HfZrO4 in Pc, Ta on Hf's site, polar orthorhombic phase, Hf and Zr in alternate (001) planes, charge -2, spin 1/2, about C1 symmetry, nucleus: Zr with 7 O at 2.04 to 2.25 Å, 3.4 Å from the atom with the most spin | HSE06 (remark: hardly checked against measurements for such a metal; this charge is never the stable one; the isotropic part is numerically unsure by about 3 MHz; the isotropic part lacks core polarization) | ⁹¹Zr principal hyperfine coupling constant of smallest magnitude: -13.1 MHz | intermediate-magnitude principal value of the ⁹¹Zr hyperfine tensor: -15.4 MHz | largest-magnitude principal value of the ⁹¹Zr hyperfine tensor: -15.9 MHz